{"compound": "tetragonal In₅Sn₃", "space_group": "No. 123", "system": "Pb at the Sn position (site 1 of 2), doped with 16.7% lead", "method": "r2SCAN", "unit cell dimension a [Å]": 3.418, "unit-cell edge length c [Å]": 18.52, "mean dopant-site bond length (CN = 12) [Å]": 3.399, "relative variation of the volume per atom [%]": 1.347}
{"compound": "(1 1 0) tetragonal Hf₂AgCu surface", "space_group": "No. 99", "system": "14.1 Å thick film", "method": "GAM", "DOS within ~0.2 eV of EF [states/eV per atom]": 0.665}
{"compound": "(0 1 0) monoclinic AgCdInSe₃ surface", "space_group": "No. 8", "system": "10.7 Å thick film", "method": "r2SCAN", "theoretical lowest direct band-gap energy E_dir [eV]": 1.279}
{"compound": "triclinic HfTiTe₃Se", "space_group": "No. 1", "method": "rev-vdW-DF2", "DOS within ~0.4 eV of EF [states/eV per atom]": 0.427}